With DFT-r2SCAN, we obtain for Cr$_{5}$W$_{4}$V [P4/mmm, #123] a states at Fermi level with spin-orbit coupling of 0.34 per eV per atom and a cohesive energy with spin-orbit coupling of 5.14 eV/atom. Calculations on Mo$_{4}$U$_{2}$Na$_{6}$O$_{21}$ [P$\bar{1}$, #2] with r2SCAN shifted to the HSE06 gap with spin–orbit coupling yield an onset of direct absorption at 1 per μm of 3.74 eV, a calculated onset above band gap of 0.01 eV, an onset of direct absorption at 10 per μm of 4.28 eV, a direct absorption at 589 nm of 0.00 per μm and an efficiency of an ideal solar cell 0.5 μm thick by direct absorption of 0.4 %. Calculations on ReLu$_{2}$C$_{2}$ [Pnma, #62] with DFT-r2SCAN yield a unscreened plasma energy of free electrons of 2.85 eV, a least unscreened plasma energy over polarisations of 2.48 eV, a lowest plasmon of 17.89 eV, a sunlight absorbed by an opaque piece of 54 %, a daylight through a 10 nm film of 30 % and a width of hyperbolic range of 0.00 eV. With DFT-r2SCAN, we obtain for Sn$_{2}$Ca$_{6}$P [P$\bar{6}$2m, #189] a net spin moment (with spin-orbit coupling) of 1.11 μB per formula unit. With DFT-r2SCAN, we obtain for CaZn6Si2 [P4/mmm] a states at the Fermi level of 0.24 per eV per atom. With DFT-r2SCAN, we obtain for Sm$_{2}$SiO$_{4}$Te [Pbcm, #57] a nearest neighbours (Si–O) of 1.63 Å, a nearest neighbours (Sm–O) of 2.44 Å and a nearest neighbours (Sm–Te) of 3.14 Å. Calculations on Ce2Al3Ge4 [Cmce] with DFT-r2SCAN yield a mean Bader charge (Ce) of 1.38 e, a mean Bader charge (Al) of 1.39 e and a mean Bader charge (Ge) of -1.73 e. Calculations on ZnIr$_{2}$CoSc$_{4}$ [R$\bar{3}$m, #166] with DFT-r2SCAN yield a plasma frequency of 2.69 eV, a rms Fermi velocity of 3.56 ×10⁵ m/s, a resistivity times mean free path of 26.9 ×10⁻¹⁶ Ω m², a lowest plasma frequency of 1.73 eV, a highest plasma frequency of 3.06 eV and a resistivity times mean free path along best axis of 21.3 ×10⁻¹⁶ Ω m².